Relaxed structures from a DFT study of C on Hf's site near the interface of amorphous HfO2 on amorphous InGaZn4O7

They can include metastable forms and reference structures, such as a clean host or a free molecule. Learned potentials proposed many of the starting structures, and made any amorphous part.

A periodic cell (CGa22Hf79In22O314Zn88, charge +2), relaxed in HSE06:
526
Lattice="11 11 0 -11 11 0 0 0 26.5684" pbc="T T T"
O -6.59 8.624 0.01
O 4.402 8.565 0.052
O 2.954 6.409 0.542
O -0.043 7.105 0.549
O 2.944 17.466 0.638
O -0.064 18.111 0.561
In 1.521 2.548 0.823
In 1.498 13.522 0.841
O -4.236 8.995 0.896
O 6.758 8.968 0.91
O -1.281 9.494 0.908
O -1.287 20.512 0.899
Zn 0.147 10.809 1.044
Zn -3.672 7.13 1.126
Zn -3.655 18.11 1.116
Zn 0.138 21.811 1.083
O -4.822 5.555 1.334
Zn -8.119 8.39 1.337
Zn 2.856 8.354 1.315
O -9.094 10.009 1.295
O -4.837 16.554 1.29
O 1.23 4.493 1.396
O 1.866 9.96 1.379
Zn -5.112 12.827 1.418
Zn 5.885 12.777 1.434
O 1.303 15.48 1.446
In -3.016 10.532 1.549
O -5.82 11.005 1.47
O 5.147 10.962 1.518
In 7.967 10.504 1.581
Zn 4.395 6 1.913
Zn 4.409 17.003 1.941
O -0.123 1.607 2.003
O -0.129 12.597 2
Zn -7.663 11.087 2.11
Zn -0.824 7.902 2.204
Zn 3.298 11.046 2.152
Zn -0.843 18.914 2.197
O 7.813 12.428 2.295
O -3.188 12.457 2.251
O -8.361 12.883 2.444
Zn -5.453 9.214 2.484
Zn 5.529 9.152 2.502
O 2.625 12.861 2.47
O 5.376 14.243 2.573
O -5.616 14.255 2.593
O -2.117 4.11 2.712
Zn -4.093 4.36 2.722
Ga -1.699 13.373 2.739
O -2.114 15.132 2.674
Zn -4.091 15.382 2.692
Ga -1.698 2.352 2.768
O -2.576 7.238 2.793
O -6.749 7.846 2.771
O 4.199 7.814 2.778
O -2.581 18.247 2.795
Zn 1.446 5.167 3.157
Zn 1.479 16.181 3.201
O 3.426 5.444 3.576
O 7.033 9.947 3.575
O -3.931 9.974 3.56
O 3.459 16.471 3.621
Zn 0.987 1.855 3.697
O 0.1 6.491 3.671
Zn 0.978 12.859 3.719
In -7.266 14.224 3.746
In 3.732 14.219 3.741
O 0.114 17.493 3.657
O -0.733 9.153 3.93
O -0.701 20.161 3.915
O -6.992 10.554 3.955
O 3.964 10.557 4.007
In -1.976 5.696 4.141
In -1.973 16.7 4.124
O 1.718 3.544 4.401
Zn -2.79 8.661 4.413
Zn -5.201 11.229 4.406
Zn 5.757 11.226 4.386
O 1.733 14.544 4.423
O -1.028 1.857 4.496
Ga 3.642 7.1 4.492
Zn 8.217 8.692 4.47
O -1.041 12.876 4.471
Ga 3.714 18.15 4.473
O -3.932 4.881 4.638
O 2.183 8.338 4.591
O -3.93 15.867 4.616
O 2.221 19.34 4.605
Zn -0.861 10.938 4.705
Zn 10.16 10.925 4.731
Ga 0.397 7.929 4.796
Ga 0.428 18.926 4.772
O -5.99 13.065 5.037
O 5.01 13.085 5.041
O -9.691 11.309 5.058
O 1.273 11.302 5.095
Ga -8.231 10.044 5.155
Ga 2.723 10.023 5.184
Zn -4.646 14.36 5.505
Zn 6.367 14.364 5.524
O 5.034 7.407 5.637
O -2.739 7.192 5.683
O -5.937 7.428 5.667
O -2.758 18.171 5.676
O -0.988 15.928 5.848
Zn 1.02 4.676 5.905
O -0.986 4.948 5.876
Zn 1.004 15.64 5.93
Zn -1.436 3.038 6.094
Zn -4.496 6.154 6.09
O 8.869 10.363 6.07
O -2.08 10.455 6.115
Zn -1.451 14.033 6.082
Zn -4.513 17.143 6.051
O 2.315 6.05 6.347
O -4.94 10.843 6.388
O 5.994 10.848 6.372
O 2.258 17.004 6.445
Ga 1.203 1.343 6.619
O 0.064 7.928 6.595
O 0.035 18.891 6.552
Zn 5.347 8.978 6.734
Ga 1.199 12.309 6.67
O -3.238 13.43 6.746
O 7.771 13.401 6.721
Zn -5.636 8.994 6.791
Zn -6.305 12.261 6.774
Zn 4.683 12.32 6.784
O 0.464 2.979 6.906
O 3.279 9.491 6.895
O -7.626 9.592 6.858
Ga 7.682 11.49 6.905
O 0.435 13.933 6.929
O -5.64 15.531 6.911
O 5.363 15.54 6.919
Ga -3.296 11.524 6.99
In -1.557 6.554 7.337
In -1.562 17.527 7.311
Zn -0.818 20.527 7.336
Zn -0.861 9.562 7.355
O 2.872 12.122 7.413
O -8.138 12.164 7.376
Zn 3.688 5.28 7.481
Zn 3.683 16.27 7.516
O 0.067 0.288 7.622
Zn 1.971 7.619 7.574
Zn 1.867 18.52 7.648
O 0.238 11.181 7.767
O -3.36 16.482 8.026
O -3.377 5.558 8.064
O 6.34 8.315 8.33
O -4.676 8.354 8.419
Ga -8.336 10.438 8.438
In -4.407 14.63 8.43
Ga 2.664 10.435 8.488
O -5.711 12.995 8.474
O 5.266 13.038 8.522
In 6.575 14.702 8.462
Zn 0.603 3.851 8.708
O 7.697 11.234 8.714
Zn 0.661 14.856 8.717
O -0.322 16.537 8.713
O -1.605 19.357 8.732
O -0.329 5.559 8.751
O -1.626 8.372 8.751
O -3.079 11.27 8.774
O 1.419 20.073 8.76
O 2.572 4.118 8.943
O 3.534 6.856 8.877
O 1.552 8.996 8.941
O 3.492 17.895 8.929
O 2.623 15.12 8.954
Zn -7.682 13.336 9.171
Zn 3.348 13.334 9.226
Ga 0.185 0.902 9.359
Zn 4.638 8.359 9.431
Zn -6.396 8.388 9.529
Ga 0.292 11.875 9.482
O -6.892 10.248 9.65
O 4.236 10.258 9.589
Zn 5.802 11.515 9.585
In -4.282 17.43 9.604
O -0.455 2.55 9.737
In -4.259 6.509 9.693
O -9.017 11.777 9.714
In 7.728 9.319 9.757
In -3.323 9.402 9.799
O 2.101 11.764 9.849
O -0.283 13.547 9.815
Zn -5.473 11.672 9.888
O -5.663 15.879 10.108
O 5.388 15.912 10.085
In -0.096 8.854 10.243
O 10.082 10.846 10.331
In -0.055 19.922 10.277
In 3.304 5.474 10.444
Zn -2.757 12.375 10.415
Zn 8.332 12.367 10.36
O -3.667 14.123 10.446
O 7.384 14.105 10.417
Ga -0.74 16.884 10.437
Ga -0.73 5.862 10.482
O -0.759 10.804 10.464
In 3.343 16.493 10.48
O 6.084 7.989 10.828
O -2.558 6.072 10.944
O -4.975 8.059 10.939
O -6.791 12.925 10.947
O -2.58 17.102 10.872
O 0.51 18.082 11.038
O 0.503 7.076 11.135
O -4.103 11.004 11.091
O 6.99 10.985 11.087
O 4.09 13.119 11.082
Zn -5.501 14.335 11.421
Zn 5.608 14.343 11.394
O -2.09 8.852 11.486
In 3.387 11.018 11.535
In -7.903 11.154 11.532
O -2.059 19.833 11.462
Zn -2.516 4.19 11.639
Zn -2.595 15.261 11.637
Zn -0.177 2.509 11.708
O -0.497 4.47 11.722
O -0.591 15.538 11.712
O -9.428 9.683 11.823
Zn -0.218 13.613 11.765
O 1.688 9.862 11.997
O 3.74 6.922 12.091
O 2.314 15.644 12.111
Zn 2.07 18.866 12.07
O 2.374 4.594 12.155
Zn 2.088 8.024 12.152
Zn -1.543 10.589 12.248
Zn 9.318 10.607 12.183
O 3.756 17.91 12.151
O -1.903 12.585 12.287
O 9.116 12.604 12.307
O 1.208 1.4 12.42
Zn 2.761 13.705 12.416
Ga 5.216 7.991 12.515
Zn -2.695 18.357 12.51
Zn -2.677 7.374 12.567
O 4.767 9.766 12.563
Ga -5.88 8.09 12.653
O -6.406 9.948 12.657
Zn 2.498 2.753 12.834
Zn -4.612 10.804 12.939
Zn 6.395 10.833 12.929
Zn 0.631 5.538 12.955
O 1.047 12.861 12.992
Zn 0.568 16.462 13.042
O 5.212 15.045 13.204
O -5.922 15.01 13.274
O 6.533 7.038 13.416
Zn 3.592 5.379 13.527
O -4.455 7.103 13.457
Zn -10.035 10.782 13.475
O 3.793 11.968 13.494
O -2.714 4.097 13.581
O -7.311 12.347 13.592
O -2.837 15.12 13.574
Zn 3.537 16.15 13.634
Zn 1.078 10.887 13.693
O 1.443 7.173 13.764
O -4.385 12.625 13.843
O 6.578 12.638 13.803
O 1.375 18.191 13.755
O -0.819 20.998 13.831
O -1.379 6.58 13.882
O -0.761 9.967 13.904
Ga -2.651 13.292 13.86
Ga 8.317 13.259 13.886
O -1.456 17.688 13.879
Zn -4.435 5.139 13.956
Zn -4.513 16.107 14.035
O -3.798 9.65 14.299
O 7.209 9.613 14.283
Zn -0.28 19.154 14.317
Zn -0.245 8.099 14.356
O 2.988 14.244 14.401
Zn 4.112 10.329 14.633
Zn -6.982 10.426 14.612
O -0.048 15.305 14.63
O 2.268 3.398 14.737
O -6.505 8.316 14.668
Hf -6.024 13.282 14.75
Hf 4.845 13.289 14.697
O 0.268 4.379 14.783
O 4.574 8.323 14.768
O 2.212 9.795 14.926
O -8.92 10.019 14.918
Hf 1.16 13.725 14.988
O 9.31 12.484 15.217
O -1.635 12.573 15.199
Hf -1.693 16.295 15.344
Hf 2.599 18.767 15.327
C 1.365 3.998 15.379
Hf -1.723 5.204 15.36
O 3.275 5.887 15.366
Hf 2.618 7.804 15.404
Hf -2.199 10.353 15.402
Hf 8.778 10.385 15.378
Hf -4.418 7.896 15.52
Hf 6.558 7.935 15.487
O 3.095 16.845 15.457
O -3.651 5.933 15.611
O 0.991 11.906 15.639
O -3.708 16.976 15.642
O -6.165 11.692 16.02
O -2.475 8.37 16.087
O 4.808 11.759 16.067
O -5.871 14.826 16.079
O 5.099 14.834 16.068
O 0.689 19.06 16.135
O -2.463 19.418 16.134
O -2.883 3.717 16.172
O 0.684 7.944 16.158
O -2.773 14.814 16.245
O 1.547 4.25 16.608
O 7.542 11.441 16.587
O -3.402 11.501 16.57
O -0.64 21.119 16.569
O -0.719 10.005 16.691
O -9.458 12.356 16.848
O 1.855 14.358 16.803
Hf -9.65 10.212 16.903
Hf 1.34 10.312 16.892
O 5.313 6.514 17.047
O -5.576 6.61 16.964
O -5.07 9.121 17.006
O 5.945 9.113 17.04
O -1.22 6.031 17.086
O -8.044 8.812 17.095
Hf 3.392 15.691 17.145
O -1.117 17.091 17.101
Hf 3.594 4.894 17.171
O 2.949 8.821 17.191
Hf -2.217 13.117 17.238
Hf 8.703 13.073 17.261
Hf -4.387 4.742 17.377
Hf -4.311 15.773 17.427
Hf -0.837 8.02 17.494
Hf -0.873 19.08 17.462
Hf -5.097 11.069 17.677
Hf 5.863 11.142 17.704
O -0.833 3.527 17.858
O 1.971 11.719 18.114
O -8.954 11.788 18.119
O -0.719 14.558 18.065
Hf -6.49 7.933 18.154
Hf 4.543 8.021 18.174
O -0.818 12.059 18.313
O -3.705 13.892 18.348
O 3.009 17.296 18.349
O -0.844 1.082 18.354
O 3.039 6.372 18.42
O 7.287 13.982 18.392
Hf 0.938 13.335 18.507
O 4.908 15.356 18.503
Hf 0.78 2.508 18.563
O -5.977 15.365 18.569
O 0.467 20.364 18.6
O 0.446 9.311 18.665
O -3.242 16.911 18.737
O 2.526 3.753 18.822
O -3.283 5.886 18.766
O -2.215 8.661 18.918
O -6.273 9.883 18.938
O -2.158 19.75 18.947
O 4.757 9.95 18.984
O -3.491 11.298 19.034
O 7.543 11.453 19.049
Hf -1.356 5.13 19.128
O 0.196 6.706 19.222
O -5.9 12.47 19.171
O 5.09 12.551 19.194
O 2.358 14.848 19.178
Hf -1.38 16.155 19.206
O 0.289 17.849 19.332
Hf -1.645 10.623 19.58
Hf 9.355 10.711 19.657
O -5.379 7.419 19.816
O 5.672 7.506 19.827
Hf 1.835 5.666 20.001
Hf -6.806 14.17 20.003
O 0.296 4.237 20.125
Hf 4.232 14.283 20.076
Hf 1.849 16.675 20.117
Hf -3.313 7.588 20.221
Hf 7.706 7.742 20.299
Hf -3.767 13.021 20.345
O 0.727 1.795 20.435
O -2.183 3.663 20.401
Hf 7.295 13.103 20.44
O -2.319 14.685 20.383
Hf 1.071 19.754 20.39
Hf 1.149 8.893 20.453
O 0.653 13.05 20.506
O -8.577 10.283 20.565
Hf -6.612 10.953 20.558
Hf 4.4 11.065 20.577
O 2.445 10.396 20.651
O -0.026 15.691 20.736
O 2.717 18.545 20.712
O 2.695 7.554 20.771
O -1.992 12.158 20.844
O -1.922 6.357 20.921
O -0.103 10.413 21.037
O 9.066 12.214 20.956
O -1.995 17.445 20.951
O -5.135 14.403 21.085
O 5.928 14.541 21.091
O -0.11 21.302 21.064
O 3.358 4.76 21.157
O -7.625 12.632 21.201
O 3.376 12.751 21.195
O 3.522 15.953 21.239
O -2.602 9.508 21.281
O 8.339 9.582 21.298
O -4.804 11.508 21.403
O 6.194 11.571 21.43
Hf -0.73 2.815 21.518
Hf -0.964 13.781 21.557
Hf -6.315 7.381 21.677
Hf 4.733 7.457 21.669
O -6.222 9.43 21.864
O 4.753 9.501 21.878
Hf -9.372 11.663 21.896
Hf 1.607 11.838 21.88
O -0.015 8.024 22.036
O -4.235 7.916 22.105
O -0.013 18.984 22.087
O 1.234 5.851 22.227
O 6.746 8.01 22.163
O 1.391 16.899 22.354
O 5.729 5.892 22.518
Hf -0.803 16.928 22.516
Hf -4.289 9.978 22.589
O -3.209 13.55 22.624
O -5.353 5.915 22.697
Hf -1.034 6.192 22.726
Hf 6.616 10.063 22.711
O 7.642 13.511 22.703
O 1.411 3.057 22.768
Hf -1.011 9.874 22.848
Hf 9.907 9.911 22.886
O 1.644 14.106 22.896
O -0.172 1.066 22.951
O -0.851 4.169 23.002
Hf 2.676 4.481 23.049
O 1.513 9.707 23.018
O -0.172 12.141 22.964
Hf -4.567 15.079 22.952
Hf 6.45 15.095 23.04
O -9.326 9.726 23.063
Hf 2.845 15.559 23.145
O -0.726 14.963 23.198
O 3.628 7.398 23.347
Hf 1.607 7.643 23.385
O -2.746 16.496 23.449
O 3.591 18.403 23.403
O -2.879 5.502 23.511
Hf 1.559 18.699 23.467
O -2.683 10.824 23.556
O 8.281 10.89 23.591
O -6.523 14.499 23.561
O 4.557 14.458 23.642
O -2.022 8.053 23.672
O 2.428 11.917 23.787
O -2.121 19.272 23.781
O -8.654 11.993 23.851
Hf -3.957 7.119 24.139
Hf -3.855 18.107 24.101
O 5.709 11.593 24.243
O -5.284 11.7 24.247
O -4.815 8.984 24.43
Hf 0.484 2.334 24.536
O 0.02 6.765 24.537
O 6.101 8.915 24.486
Hf 0.456 13.456 24.532
O -0.048 17.724 24.487
Hf -3.272 12.487 24.579
Hf 7.679 12.509 24.645
O 2.413 5.709 24.677
Zn -1.882 4.091 24.814
O -0.282 9.723 24.8
O 2.435 16.662 24.817
O -0.216 20.714 24.777
Hf 4.042 12.849 24.882
Hf -6.927 12.899 24.85
O -3.896 14.544 24.921
Zn -1.927 15.145 24.871
O -1.488 2.092 25.05
Hf 1.825 10.398 25.014
O 7.162 14.57 25.016
Hf -9.128 10.396 25.087
O -1.508 13.128 25.107
O 5.626 6.094 25.175
O 2.135 8.381 25.234
O -5.399 6.12 25.285
O 2.08 19.359 25.328
Hf 3.925 7.116 25.396
O 2.341 2.995 25.485
Hf -7.117 7.116 25.457
O 2.356 13.926 25.537
O -0.035 4.122 25.593
Hf -1.128 8.124 25.694
O -0.056 15.126 25.729
Hf -1.132 19.12 25.659
O 3.653 11.007 25.789
O -7.31 11.05 25.765
O -2.832 7.111 25.914
O -2.807 18.043 25.913
Hf -5.413 10.213 26.025
O 0.811 11.901 26.035
O 0.829 0.907 26.074
Hf 5.555 10.165 26.064
Zn -5.1 15.408 26.25
Hf 1.078 5.644 26.298
O -3.693 11.392 26.271
O 7.26 11.393 26.323
Zn 5.915 15.386 26.319
O 5.076 13.602 26.394
O -5.983 13.662 26.408
Hf 1.064 16.647 26.383
